Calculated properties

| crystal | symmetry | system | theory | closest silver–boron distance, charge state +1 [Å] | closest silver–boron distance, charge state -1 [Å] |
|---|---|---|---|---|---|
| B4C | Cm, #8 | Ag_{i} | DD-RSH-CAM | 2.00 | 2.02 |